Calculated properties

r²SCAN gives C substituting for Si at the coincidence interface of tetragonal MoSi$_2$(110) with TiN(001) (1.06 nm² of interface per solute atom, surface cell ratio 6:12, relative rotation 1.7°, residual TiN strain 2.7% / -3.8%) (remark: not checked against measurements; an idealized interface, with no sites tried inside the TiN) a solute energy on the TiN fracture surface minus that on a substitutional site in bulk MoSi$_2$ of -0.44 eV.